r2SCAN+rVV10 gives perovskite (CaTiO3)_8 containing 1 substitutional C at Ti positions (at zero stress, P1 phase, pseudocubic a ≤ b ≤ c) (remark: not checked against measurements; the cell is polar, so this may be a frozen ferroelectric's response; includes local shifts around the defects) an ionic polarization P_ion (nominal charges) of 27.5 μC/cm2.
r2SCAN+rVV10 gives rutile TiO2 codoped with 1 Pb_Ti and 2 F_O per 16 f.u. (lowest-energy arrangement identified, zero stress, space group C2, ideal rutile cell setting with a ≤ b) (remark: not checked against measurements; the rutile cell can't hold a distortion that may lower it; the cell is polar, so this may be a frozen ferroelectric's response; undoped rutile TiO2 comes out much too soft; includes local shifts around the defects) an ionic polarization P_ion (nominal charges) of 1.7 μC/cm2.
DFT (PBEsol) gives perovskite KTaO3 with 2 Nb for Ta in 8 formula units (one quasi-random cell, stress-free, space group Cm, pseudocubic axes a ≤ b ≤ c) (remark: not checked against measurements; functionals disagree on how polar it is; the cell is polar, so this may be a frozen ferroelectric's response; the soft mode is very sensitive to the pseudopotentials; includes local shifts around the defects) an ionic polarization P_ion (nominal charges) of 8.9 μC/cm2.